crystal, case, method, Wiberg bond order from Nb to the ligand's alcohol O, WBI_min(Nb–O_carboxyl), highest Nb–O(carboxyl) Wiberg bond order, minimum Nb–OH Wiberg bond order, max Wiberg BO for Nb–hydroxo bonds
[Nb(C6H5O7)(OH)3]⁻ in aqueous solution, "distorted octahedral, singlet, ligand bound by 1 alcohol O and 2 carboxyl O, protonated at carboxyl O; ligand, in any protonation state: citrate", ωB97M-V/SMD//B3LYP-D4 with no outer waters, 0.81, 0.38, 0.42, 0.93, 0.95